First-principles data

At the PBEsol at r2SCAN's lattice level, a carbon–gallium defect pair (C_Si–Ga_Si) in diamond cubic silicon (Fd-3m, No. 227) (charge -1, C3v symmetry, local vibrational mode: the 2nd highest of 2) shows a harmonic wavenumber for a supercell of 64 lattice sites with single-k-point sampling of 538 cm-1.
At the rev-vdW-DF2 level, the band of the O-C stretch of CH3 bonded to O (mixed with the bend of OH bonded to Si; skeletal bend at Si bonded to C and three O; 2 modes per cell) at the reacting site after the step O-H* + Si(nPr)(OMe)3 → O-Si(nPr)(OMe)2* + MeOH on SiO2 (amorphous, surface OH: 4.1 nm⁻²) (cell area 1.5 nm²) (remark: such values missed their lab check in r2SCAN+rVV10; one small patch, and a learned potential made the glass; the product may have lower forms) shows an intensity-weighted centroid of the harmonic frequencies of 1064 cm-1.
At the HSE06 at r2SCAN's lattice level, an oxygen–oxygen defect pair (O_i–O_i) in β-silicon nitride (P6_3/m, No. 176) (charge 0, C1 symmetry, local vibrational mode: the highest of 2 found about its light atoms, mainly a stretch of N-N) (remark: further local modes may be missing) shows a harmonic vibrational frequency of 1695 cm-1.
According to r2SCAN+rVV10, the band of the bend of OH bonded to two Hf (the 2nd highest in wavenumber of 5 such; one mode per cell) at the reacting site after the step O-H* + HfCl4 → O-HfCl3* + HCl on hydroxyl-covered monoclinic HfO2(001) with 7.6 bridged OH groups per nm² (cell area 1.1 nm²) (remark: such values missed their lab check in r2SCAN+rVV10; the product may have lower forms) has a harmonic frequency of 1048 cm-1 and a harmonic wavenumber with deuterium substituted for hydrogen of 766 cm-1.